First-principles data

Q: What does HSE06 hybrid DFT give for the C–N complex (C_N–N_O) in orthorhombic Si2N2O (space group Cmc21) (charge +1, spin 1/2, about C1 symmetry, nucleus: O with 2 Si at 1.61 to 1.62 Å, 4.95 Å from the atom with the most spin)?
A: The smallest-magnitude principal value of the ¹⁷O hyperfine tensor is -0.85 MHz, the intermediate-magnitude principal value of the ¹⁷O hyperfine tensor is -1.01 MHz, the ¹⁷O HFC principal value A_ii (greatest in magnitude) is -1.52 MHz and the core contribution to the ¹⁷O Fermi contact term is 0.09 MHz.